Q: What does DD-RSH-CAM give for hydrogen on the germanium site in zinc-blende GeSi [F-43m]?
A: The nearest-neighbour distance d$_{NN}$ of H (neighbour: Si), charge +1 is 1.49 Å, the displacement of H from the lattice site in charge state +1 is 0.97 Å, the nearest-neighbour distance d$_{NN}$ of H (neighbour: Si), charge 0 is 1.50 Å, the displacement of H from the lattice site in charge state 0 is 0.98 Å, the nearest-neighbour distance d$_{NN}$ of H (neighbour: Si), charge -1 is 1.54 Å and the displacement of H from the lattice site in charge state -1 is 1.07 Å.

Q: What does r²SCAN give for hydrogen on the oxygen site in sinoite (N$_2$OSi$_2$) (remark: this charge state isn't settled)?
A: The nearest-neighbour distance d$_{NN}$ of H (neighbour: Si), charge -2 is 1.58 Å and the displacement of H from the lattice site in charge state -2 is 1.50 Å.

Q: What does DD-RSH-CAM give for hydrogen on the oxygen site in α-quartz O$_2$Si [P3$_2$21]?
A: The nearest-neighbour distance d$_{NN}$ of H (neighbour: Si), charge +1 is 1.63 Å, the displacement of H from the lattice site in charge state +1 is 0.15 Å, the nearest-neighbour distance d$_{NN}$ of H (neighbour: Si), charge 0 is 1.45 Å, the displacement of H from the lattice site in charge state 0 is 0.41 Å, the nearest-neighbour distance d$_{NN}$ of H (neighbour: Si), charge -1 is 1.53 Å and the displacement of H from the lattice site in charge state -1 is 1.48 Å.